RhCsS2 (space group R3m, No. 160); MACE-MPA-0 (machine-learned potential); lowest zone-center optical phonon frequency (negative if imaginary) 60.98 cm⁻¹
Mo3Cu (space group Pm-3n), on the lattice of Mo3Pt; HSE06 hybrid DFT; computed band gap E_g 0.00 eV
SnSrS2 (space group Amm2, No. 38); HSE06 hybrid DFT; computed direct band gap 1.024 eV
SnWS2Se2 (space group C2/m); r2SCAN+rVV10; mass density 6.269 g/cm³; ⟨d_NN⟩ 2.501 Å; cell parameter a 13.28 Å; b-axis lattice constant 3.503 Å; lattice parameter c 6.644 Å; cell angle beta (conventional cell) 116.0 degrees
Pb2Mg2S3Se (space group Cmm2, No. 35); HSE06 hybrid DFT; formation enthalpy -0.87 eV/atom
TlSr3 (space group P4/mmm, No. 123), on the lattice of Sr3Al; HSE12s; stiffness matrix element C44 15.66 GPa; ν_VRH 0.263; longitudinal sound speed in the polycrystalline material 2.829 km s⁻¹; isotropic aggregate V_S 1.604 km s⁻¹; elastic-constant Debye temperature T_D 151.1 K
IrTi3 (space group Immm, No. 71); DFT (PBEsol); density of states within about 0.2 eV of the Fermi energy 1.044 states/eV per atom; ⟨v_F⟩ 2.814 10⁵ m/s; Voigt–Reuss–Hill shear modulus 82.14 GPa; Young's modulus (Voigt–Reuss–Hill average) 212.9 GPa; relative energy E_rel (reference: Pm-3n structure) 9.86 meV atom⁻¹; ν_VRH 0.296
Al3PtIrMo3 (space group P3, No. 143), P3 order with 58% unlike pairs; r2SCAN+rVV10; density of states within about 0.4 eV of the Fermi energy 0.728 states/eV per atom; relative energy vs. R3 ordering -5.713 meV atom⁻¹
RhCo2Fe (space group C2/m, No. 12); r2SCAN meta-GGA; total magnetic moment per atom 1.89 μB/atom
RhC6N6H3 (space group P-31m), -2.4% biaxial strain in the (0001) plane; PET-OMat-S (machine-learned potential); strain energy E_s 1.126 meV atom⁻¹; mean in-plane stress (negative in compression) -0.505 GPa
Cd4Co (space group Ibam); HSE06 hybrid DFT (remark: doubtful: it includes the strain energy of another functional's geometry); formation enthalpy 0.16 eV/atom
BiIn2S (space group R-3m, No. 166); DFT (PBEsol); density of states within about 0.2 eV of the Fermi energy 0.530 states/eV per atom